Computed values

formula & symmetry & system & theory & remark & result \\
\hline
scheelite LaNbO$_{4}$ & - & (001) surface plane, 11.7 Å thick film & DFT (PBE) & - & average nearest-neighbor distance 1.964 angstrom; vertical distance between the film's topmost and bottommost nuclei 10.58 angstrom; minimum interatomic distance 1.831 angstrom \\
ScAu2 & - & (001) film, about 13 Å thick, with Cu for the outermost Au & DFT (PBE) & - & average nearest-neighbor distance 2.795 angstrom; thickness between the outermost atoms 11.37 angstrom; distance from a substituent to the closest unsubstituted atom of the slab 2.689 angstrom \\
MoSeTe & P2$_{1}$/m, no. 11 & nanosheet, 2 ML & PBE+D3(BJ) & - & average nearest-neighbor distance 2.615 angstrom; thickness between the outermost atoms 10.70 angstrom; average spacing between adjacent layers 6.757 angstrom \\
TaVO$_{5}$ & P2$_{1}$/m, no. 11 & (010) surface plane, 5.6 Å thick film & r2SCAN meta-GGA & - & average nearest-neighbor distance 1.772 angstrom; vertical distance between the film's topmost and bottommost nuclei 5.530 angstrom; minimum interatomic distance 1.585 angstrom \\
Ni2SiGe & Pmc21 & (010) surface, 5.7 Å film & DFT (PBEsol) & - & average nearest-neighbor distance 2.261 angstrom; vertical distance between the film's topmost and bottommost nuclei 4.222 angstrom; minimum interatomic distance 2.217 angstrom \\
TaN & P-62m, no. 189 & (10-10) surface plane, 7.6 Å thick film & DFT (PBE) & - & average nearest-neighbor distance 2.095 angstrom; vertical distance between the film's topmost and bottommost nuclei 5.632 angstrom; minimum interatomic distance 2.058 angstrom \\
IrCo$_{3}$Ru$_{2}$ & P-3m1, no. 164 & (10-10) surface plane, 9.1 Å thick film & DFT (PBEsol) & - & average nearest-neighbor distance 2.458 angstrom; vertical distance between the film's topmost and bottommost nuclei 8.193 angstrom; minimum interatomic distance 2.375 angstrom \\
AgInTe$_{2}$ & R3m, no. 160 & (11-20) surface plane, 6.9 Å thick film & DFT (PBEsol) & - & average nearest-neighbor distance 2.725 angstrom; vertical distance between the film's topmost and bottommost nuclei 5.294 angstrom; minimum interatomic distance 2.687 angstrom \\
Si$_{3}$CGe$_{2}$ & I-4m2, no. 119 & (100) surface plane, 3.6 Å thick film & DFT (PBEsol) & - & average nearest-neighbor distance 2.087 angstrom; vertical distance between the film's topmost and bottommost nuclei 5.744 angstrom; minimum interatomic distance 1.806 angstrom \\
hcp Ni & - & (0001) surface plane, 8.0 Å thick film & DFT-LDA & - & average nearest-neighbor distance 2.409 angstrom; vertical distance between the film's topmost and bottommost nuclei 5.911 angstrom; minimum interatomic distance 2.409 angstrom \\
h-MgO & P63/mmc & (11-20) surface, 8.7 Å film & DFT (PBEsol) & - & average nearest-neighbor distance 1.990 angstrom; vertical distance between the film's topmost and bottommost nuclei 6.991 angstrom; minimum interatomic distance 1.971 angstrom \\
ordered Ga$_{0.5}$Al$_{0.5}$N & P3m1, no. 156 & (11-20) surface plane, 7.9 Å thick film & DFT (PBE) & - & average nearest-neighbor distance 1.872 angstrom; vertical distance between the film's topmost and bottommost nuclei 6.460 angstrom; minimum interatomic distance 1.803 angstrom \\
HfZr2N3 & I4/mmm & (001) surface, 6.9 Å film & DFT (PBE) & - & average nearest-neighbor distance 2.226 angstrom; vertical distance between the film's topmost and bottommost nuclei 4.706 angstrom; minimum interatomic distance 2.159 angstrom \\
MgTa2O6 & P42/mnm & (001) surface, 9.2 Å film & DFT (PBEsol) & - & average nearest-neighbor distance 1.888 angstrom; vertical distance between the film's topmost and bottommost nuclei 8.425 angstrom; minimum interatomic distance 1.851 angstrom \\
PtPd$_{2}$ & I4/mmm, no. 139 & (001) surface plane, 17.8 Å thick film & DFT (PBE) & - & average nearest-neighbor distance 2.782 angstrom; vertical distance between the film's topmost and bottommost nuclei 15.70 angstrom; minimum interatomic distance 2.771 angstrom \\
MgSi & P-1, no. 2 & (010) surface plane, 5.8 Å thick film & DFT (PBEsol) & - & average nearest-neighbor distance 2.555 angstrom; vertical distance between the film's topmost and bottommost nuclei 4.704 angstrom; minimum interatomic distance 2.408 angstrom \\
ordered TiGe$_{0.5}$Si$_{1.5}$ & C222$_{1}$, no. 20 & (110) surface plane, 6.0 Å thick film & DFT (PBEsol) & - & average nearest-neighbor distance 2.497 angstrom; vertical distance between the film's topmost and bottommost nuclei 5.140 angstrom; minimum interatomic distance 2.466 angstrom \\
vacancy-ordered double perovskite Cs$_{2}$SnCl$_{6}$ & - & (111) surface plane, 6.0 Å thick film & DFT (PBEsol) & - & average nearest-neighbor distance 2.691 angstrom; vertical distance between the film's topmost and bottommost nuclei 2.816 angstrom; minimum interatomic distance 2.454 angstrom \\
ZnSe & - & (110) surface plane, 17.9 Å thick film & DFT (PBEsol) & - & average nearest-neighbor distance 2.415 angstrom; vertical distance between the film's topmost and bottommost nuclei 16.30 angstrom; minimum interatomic distance 2.377 angstrom \\
AlGaMgO$_{4}$ & R3m, no. 160 & (11-20) surface plane, 6.3 Å thick film & DFT (PBEsol) & - & average nearest-neighbor distance 1.855 angstrom; vertical distance between the film's topmost and bottommost nuclei 5.439 angstrom; minimum interatomic distance 1.783 angstrom \\
ordered ZnS$_{0.4}$Se$_{0.2}$Te$_{0.4}$ & Imm2, no. 44 & (010) surface plane, 8.2 Å thick film & DFT (PBE) & - & average nearest-neighbor distance 2.434 angstrom; vertical distance between the film's topmost and bottommost nuclei 7.076 angstrom; minimum interatomic distance 2.295 angstrom \\
YPtSb & F-43m, no. 216 & (110) surface plane, 4.6 Å thick film & r2SCAN meta-GGA & - & average nearest-neighbor distance 2.678 angstrom; vertical distance between the film's topmost and bottommost nuclei 2.477 angstrom; minimum interatomic distance 2.624 angstrom \\
BaAg$_{2}$TiSe$_{4}$ & I222, no. 23 & (001) surface plane, 12.6 Å thick film & DFT (PBEsol) & - & average nearest-neighbor distance 2.550 angstrom; vertical distance between the film's topmost and bottommost nuclei 11.26 angstrom; minimum interatomic distance 2.395 angstrom \\
ordered W$_{0.5}$Mo$_{0.5}$Si$_{2}$ & Cmme, no. 67 & (110) surface plane, 5.9 Å thick film & DFT (PBE) & - & average nearest-neighbor distance 2.438 angstrom; vertical distance between the film's topmost and bottommost nuclei 5.442 angstrom; minimum interatomic distance 2.341 angstrom \\
CaMnO$_{3}$ & Pnma, no. 62 & (100) surface plane, 5.3 Å thick film & DFT (PBEsol) & not the ground state & average nearest-neighbor distance 1.883 angstrom; vertical distance between the film's topmost and bottommost nuclei 4.555 angstrom; minimum interatomic distance 1.722 angstrom \\
epsilon-Ti$_{2}$N & P4$_{2}$/mnm, no. 136 & (001) surface plane, 6.0 Å thick film & DFT (PBEsol) & - & average nearest-neighbor distance 1.966 angstrom; vertical distance between the film's topmost and bottommost nuclei 4.466 angstrom; minimum interatomic distance 1.882 angstrom \\
B$_{2}$AlP$_{2}$As & P3m1, no. 156 & (11-20) surface plane, 3.5 Å thick film & DFT (PBE) & - & average nearest-neighbor distance 1.969 angstrom; vertical distance between the film's topmost and bottommost nuclei 2.579 angstrom; minimum interatomic distance 1.855 angstrom \\
In4Te5S & - & sheet & DFT (PBE) & - & average nearest-neighbor distance 2.861 angstrom; thickness between the outermost atoms 6.930 angstrom; unit-cell edge length a 4.061 angstrom; lattice parameter b 7.563 angstrom; average distance from S to its 3 nearest neighbors 2.805 angstrom; average distance from Te to its 3 nearest neighbors 2.934 angstrom \\
orthorhombic GeS & Pnma & sheet, 1 layer & rev-vdW-DF2 & - & average nearest-neighbor distance 2.413 angstrom; thickness between the outermost atoms 2.590 angstrom; unit-cell edge length a 3.629 angstrom; lattice parameter b 4.423 angstrom \\
PbGe & F-43m & (110) surface, 4.6 Å film & DFT (PBE) & - & average nearest-neighbor distance 2.764 angstrom; vertical distance between the film's topmost and bottommost nuclei 2.941 angstrom; minimum interatomic distance 2.764 angstrom \\
MgPdO$_{2}$ & R-3m, no. 166 & (10-10) surface plane, 4.4 Å thick film & DFT (PBEsol) & - & average nearest-neighbor distance 1.997 angstrom; vertical distance between the film's topmost and bottommost nuclei 4.725 angstrom; minimum interatomic distance 1.927 angstrom \\
CoTe2 & Pa-3 & (110) surface, 6.7 Å film & DFT (PBE) & - & average nearest-neighbor distance 2.517 angstrom; vertical distance between the film's topmost and bottommost nuclei 6.560 angstrom; minimum interatomic distance 2.442 angstrom \\